Q: What does BEEF-vdW on rev-vdW-DF2 geometries give for an ordered monolayer of the thiol C11H22S (R-SH → RS* + H*, R = undec-10-enyl, H* on a surface anion) on (-111) face of bare monoclinic ZrO2 (4.51 × 10¹⁴ molecules/cm², 2 per cell) (remark: not checked against measurements; protons moved, so the layer isn't quite the equation's product)?
A: The per-molecule reaction energy ΔEr (from the uncoated surface and gaseous reactant, ΔEr < 0 favorable) is -1.15 eV.

Q: What does rev-vdW-DF2 give for an ordered monolayer of the thiol C10H5F17S (R-SH → RS* + ½ H2, R = 1H,1H,2H,2H-perfluorodecyl) on pristine (111) facet of Rh (2.3 × 10¹⁴ molecules/cm², 1 per cell) (remark: not checked against measurements)?
A: The per-molecule reaction energy ΔEr (from the uncoated surface and gaseous reactant, ΔEr < 0 favorable) is -2.57 eV, the monolayer formation energy per unit area from the uncoated surface and the gas (negative if favourable) is -5.9 eV/nm² and the Φ_bare is 5.46 eV.

Task: estimate the BEEF-vdW on rev-vdW-DF2 geometries result for an ordered monolayer of the carboxylic acid C7H6O2 (R-COOH → RCOO* + ½ H2, R = phenyl) on uncoated NiAl(110) substrate (3.46 × 10¹⁴ molecules/cm², 2 per cell) (remark: not checked against measurements).
Answer: per-molecule reaction energy ΔEr (from the uncoated surface and gaseous reactant, ΔEr < 0 favorable) -1.63 eV and Φ_bare 4.89 eV

Q: What does r²SCAN+rVV10 on rev-vdW-DF2 geometries give for an ordered monolayer of the phosphonic acid C10H6F17O3P (R-PO(OH)2 → RPO3H* + H*, R = 1H,1H,2H,2H-perfluorodecyl, H* on a surface anion) on bare wurtzite ZnO(10-10) (2.39 × 10¹⁴ molecules/cm², 2 per cell) (remark: not checked against measurements)?
A: The per-molecule reaction energy ΔEr (from the uncoated surface and gaseous reactant, ΔEr < 0 favorable) is -4.35 eV.

Q: What does r²SCAN+rVV10 on rev-vdW-DF2 geometries give for an ordered monolayer of the phosphonic acid C11H26NO3P (R-PO(OH)2 → RPO3H* + H*, R = 11-aminoundecyl, H* on a surface anion) on bare AlN(10-10) (2.59 molecules per nm², 2 per cell) (remark: not checked against measurements; protons moved, so the layer isn't quite the equation's product)?
A: The per-molecule reaction energy ΔEr (from the uncoated surface and gaseous reactant, ΔEr < 0 favorable) is -7.70 eV.

Q: What does optB88-vdW on rev-vdW-DF2 geometries give for an ordered monolayer of the phosphonic acid C6H7O3P (R-PO(OH)2 → RPO3* + H2, R = phenyl) on pristine (111) facet of Ni (3.85 × 10¹⁴ molecules/cm², 2 per cell) (remark: not checked against measurements)?
A: The per-molecule reaction energy ΔEr (from the uncoated surface and gaseous reactant, ΔEr < 0 favorable) is -1.42 eV.

Q: What does rev-vdW-DF2 give for an ordered monolayer of the sulfonic acid C6H6O3S (R-SO3H → RSO3* + H*, R = phenyl, H* on a surface anion) on bare GaN(10-10) (2.43 molecules per nm², 2 per cell) (remark: not checked against measurements)?
A: The per-molecule reaction energy ΔEr (from the uncoated surface and gaseous reactant, ΔEr < 0 favorable) is -3.98 eV and the monolayer formation energy per unit area from the uncoated surface and the gas (negative if favourable) is -9.7 eV/nm².

Q: What does BEEF-vdW on rev-vdW-DF2 geometries give for an ordered monolayer of the silanetriol C18H40O3Si (O-H* + R-Si(OH)3 → O-Si(OH)2R* + H2O, R = octadecyl) on hydroxyl-covered m-HfO2(001) bearing 7.6 bridging OH/nm² (3.79 × 10¹⁴ molecules/cm², 1 per cell) (remark: not checked against measurements; the silanes aren't cross-linked)?
A: The per-molecule reaction energy ΔEr (from the uncoated surface and gaseous reactant, ΔEr < 0 favorable) is -1.69 eV.